Compound & Symmetry & Case & Functional & Substitution energy [eV] \\
\hline
Ti3AlC & R-3m & Cd substituting for Ti, 1 in 21 & MACE-MPA-0 (machine-learned potential) & 2.62 \\